Calculated properties

Y2Ni3ZnGa4 in P-4m2, neutral Ni vacancy (5-fold site), 30-atom cell, from the pure elements; GGA-PBEsol; E_f 1.01 eV
MnAu14Ge in Amm2, neutral Mn interstitial (Mn_i), 32-atom supercell, referenced to the pure elements; r²SCAN; E_f 0.86 eV
Cd5Zn3S7Se in P3m1, neutral S vacancy (site 6 of 7), 48-atom cell, from the pure elements; GGA-PBEsol; E_f 2.41 eV
MnFe5Co6 in Immm, neutral Mn-on-Co antisite (next to 6 Fe and 2 Mn), 24-atom cell, from the pure elements; r²SCAN+rVV10 (remark: doubtful: it includes the strain energy of another functional's geometry); E_f 1.16 eV
TaW2 in I4/mmm, neutral interstitial N atom (N_i), supercell size: 27 atoms, chemical potential limit: W-rich; PET-OMat-S (machine-learned potential); E_f -0.88 eV
Cd2HgZn2Te5 in Cm, neutral missing Cd atom (V_Cd) (site 2 of 2), 30-atom supercell, referenced to the pure elements; GGA-PBEsol (remark: doubtful: it relaxed to a cell whose proportions differ from the given one's by over 8%); E_f 1.91 eV
AgInSe2O8 in C2/m, neutral missing O atom (V_O) (site 3 of 3), 36-atom supercell, referenced to the pure elements; BEEF-vdW (remark: doubtful: it includes the strain energy of another functional's geometry); E_f 0.96 eV
AgHg2InS4 in I-42m, neutral interstitial O atom (O_i), 32-atom supercell, referenced to the pure elements; DFT-LDA (remark: doubtful: it includes the strain energy of another functional's geometry); E_f -0.57 eV
Ba2AuIn4Ge3 in P-4m2, neutral Ba vacancy, 30-atom cell, from the pure elements; PET-OMAD-S (machine-learned potential); E_f 2.76 eV
BaYCuNiO5 in P4mm, neutral O interstitial, 36-atom cell, from the pure elements; GGA-PBEsol; E_f -0.43 eV
La2Pt3NiGa4 in P-4m2, neutral Ga interstitial, 30-atom cell, from the pure elements; WC (remark: doubtful: it includes the strain energy of another functional's geometry); E_f 0.47 eV
TiTaW2Co12 in Amm2, neutral missing Co atom (V_Co) (site 2 of 6), 32-atom supercell, referenced to the pure elements; PET-OMat-S (machine-learned potential); E_f 1.95 eV
Ba2PdZn3Ga4 in P-4m2, neutral missing Ga atom (V_Ga) (site 2 of 3), 30-atom supercell, referenced to the pure elements; SevenNet-l3i5 (machine-learned potential); E_f 0.83 eV
KFeSSe in P2, neutral K vacancy (site 1 of 2), 48-atom cell, from the pure elements; DFT-LDA (remark: doubtful: it includes the strain energy of another functional's geometry); E_f 2.93 eV
Ca3LaNi8 in R3m, neutral missing Ni atom (V_Ni) (site 1 of 4), 36-atom supercell, referenced to the pure elements; DFT-LDA (remark: doubtful: it includes the strain energy of another functional's geometry); E_f 1.54 eV
Ti3Ru8Al5 in I4mm, neutral Ru vacancy (site 4 of 4), 32-atom cell, from the pure elements; r²SCAN+rVV10 (remark: doubtful: it includes the strain energy of another functional's geometry); E_f 2.16 eV
Nb5Ru in P4/mmm, neutral missing Nb atom (V_Nb) (site 3 of 3), supercell size: 24 atoms, chemical potential limit: Nb-rich; GGA-PBEsol; E_f 3.24 eV
Pt9Sn2Bi in P4/mmm, neutral interstitial C atom (C_i), 24-atom supercell, referenced to the pure elements; optPBE-vdW (remark: doubtful: it includes the strain energy of another functional's geometry); E_f 3.42 eV
Ti2WMoS8 in Imm2, neutral S vacancy (site 1 of 4), 24-atom cell, from the pure elements; r²SCAN+rVV10 (remark: doubtful: it includes the strain energy of another functional's geometry); E_f 3.68 eV
Ca2Ir3ZnGa4 in P-4m2, neutral interstitial C atom (C_i), 30-atom supercell, referenced to the pure elements; r²SCAN (remark: doubtful); E_f 1.62 eV
CdInGaSe2Te2 in C2, neutral Ga-on-In antisite, 35-atom cell, from the pure elements; HSE; E_f 0.03 eV
Sc3Ni8Sn in Cm, neutral missing Ni atom (V_Ni) (site 1 of 4), 36-atom supercell, referenced to the pure elements; PET-OMat-S (machine-learned potential); E_f 1.30 eV
YRh2Sn in P4/mmm, neutral Rh-on-Y antisite defect (Rh_Y), 32-atom supercell, referenced to the pure elements; HSE (remark: doubtful: it includes the strain energy of another functional's geometry); E_f 2.80 eV
In4ClI3 in Cmmm, neutral missing In atom (V_In) (next to 2 Cl and 4 I), 32-atom supercell, referenced to the pure elements; r²SCAN (remark: doubtful: the cell's symmetry or starting geometry may have kept it from a lower structure); E_f 0.63 eV